First-principles data

Compound & Symmetry & Method & Result \\
\hline
C$_{14}$H$_{15}$BrN$_{2}$O$_{2}$ & C2, no. 5 & r2SCAN+rVV10 & electron density of states mass 13 m_e; effective density of conduction states at 300 K 1.2e+21 per cm³; distance to the next conduction band 0.01 eV; hole mass 8.4 m_e; hole density of states mass 5.5 m_e; effective density of valence states at 300 K 3.2e+20 per cm³ \\
NiCuAu6 & I4/mmm & r2SCAN & electrons per atom (filled shells, Ni 3d) 9.0; band centre from the Fermi level (filled shells, Ni 3d) -1.08 eV; electrons per atom (filled shells, Cu 3d) 9.8; band centre from the Fermi level (filled shells, Cu 3d) -2.52 eV; electrons per atom (filled shells, Au 5d) 9.8; band centre from the Fermi level (filled shells, Au 5d) -4.46 eV \\
CsTl(HF2)2 & I422 & r2SCAN & nearest neighbours (H–F) 1.14 Å; nearest neighbours (Cs–F) 2.99 Å; nearest neighbours (Tl–F) 2.99 Å \\
YPd$_{2}$Cu$_{3}$ & P6/mmm, no. 191 & r2SCAN & calculated band gap 0.00 eV \\
HfTaMnRu & P4mm, no. 99 & r2SCAN & interband ε2 (0.5 eV) 49; interband ε2 (0.75 eV) 18; interband ε2 (1 eV) 17; interband ε2 (1.25 eV) 18; interband ε2 (1.5 eV) 19; interband ε2 (2 eV) 27 \\
C$_{4}$H$_{3}$N$_{3}$O$_{4}$Zn & Pca2$_{1}$, no. 29 & r2SCAN+rVV10 & mean Bader basin volume (Zn) 10.3 Å³; mean Bader basin volume (C) 8.6 Å³; mean Bader basin volume (O) 16.3 Å³; mean Bader basin volume (N) 11.8 Å³; mean Bader basin volume (H) 5.9 Å³ \\
Ag$_{2}$CuF$_{4}$ & C2/m, no. 12 & r2SCAN & electron density of states mass 0.50 m_e; effective density of conduction states at 300 K 8.9e+18 per cm³; distance to the next conduction band of its spin 0.44 eV; hole mass 2.6 m_e; hole density of states mass 7.0 m_e; effective density of valence states at 300 K 4.7e+20 per cm³ \\
Ca3Au9Sn2 & Immm & r2SCAN & absorption of a small sphere in water (400 to 700 nm) 25 μm²/μm³; absorption of a small sphere in water (700 to 1350 nm) 3.8 μm²/μm³ \\
ordered Hf$_{0.5}$Zr$_{0.5}$Ir$_{2}$Zn & P4/mmm, no. 123 & r2SCAN & quadrupole coupling size (Zr) 0.716 MHz; highest NQR line (Zr) 0.215 MHz \\
NiCu$_{6}$Zn$_{5}$ & Immm, no. 71 & r2SCAN & nearest neighbours (Cu–Zn) 2.52 Å; nearest neighbours (Ni–Zn) 2.54 Å \\
C$_{38}$H$_{24}$Co$_{2}$N$_{6}$O$_{10}$ & P$\bar{1}$, no. 2 & r2SCAN+rVV10 & energy above hull 208 meV/atom; cohesive energy 5.45 eV/atom; density 1.80 g/cm³ \\
Ba2SrCaPd & P4/mmm & r2SCAN & states at the Fermi level 0.78 per eV per atom \\